Calculated properties

RPBE gives ReO3-type ScF3 a lattice parameter a of 4.106 angstrom. In the lab, ScF3 (Pm-3m) shows a = 4.011 Å (ReO3 type, 298 K).
r2SCAN+D3 gives Ni2NbAl [Fm-3m] a cell volume per atom of 13.0 A^3/atom.
HSE06 hybrid DFT predicts that rutile FeF2 (remark: in its own antiferromagnetic order) has a net spin moment of 0.00 μ_B/atom. Experimentally, FeF2 (amorphous) has a saturation moment per atom of 1.3 μB (film, approximate; saturated at high field, below 21 K, magnetization).
HSE06 hybrid DFT predicts that orthorhombic perovskite LaGaO3 has a calculated band gap of 5.41 eV. As measured, LaGaO3 (Pnma) has a band gap of 4.4 eV (orthorhombic perovskite).